First-principles data

Task: estimate the HSE06 hybrid DFT result for Co on Ti's site in rutile TiO2 (P42/mnm) (charge 0, spin 1/2, about C1 symmetry, nucleus: Co with 6 O at 1.85 to 1.91 Å, part of the defect and with the most spin) (remark: transition-metal guests' couplings missed their lab check; a lower, rearranged state exists; the orbital term is left out, and may be large).
Answer: principal ⁵⁹Co hyperfine value (smallest in size) -15.8 MHz, principal ⁵⁹Co hyperfine value (middle in size) 41.4 MHz, principal ⁵⁹Co hyperfine value (largest in size) -365 MHz and core-polarization part of the isotropic ⁵⁹Co hyperfine coupling -274 MHz